First-principles data

interstitial Ni in densified vitreous SiO2, charge +3, Fermi level at mid-gap, mean over cells' lowest sites by DD-PBE0 on r²SCAN geometries (remark: not checked against measurements; the glass is a bond-switching model; charge or spin leaves the guest in some cells; an electronic state is unsure; this method may prefer other sites) → dissolution energy with respect to a free Ni atom 3.19 eV
Sn_6 cluster on monolayer MoTe2, lowest form found, unreacted with the surface by rev-vdW-DF2 (remark: the same calculation in r2SCAN+rVV10 missed its lab check; the program warned about an electronic state) → cohesive energy per atom of the adsorbed cluster, including its bonding to the surface, vs. free atoms (positive = bound) 2.77 eV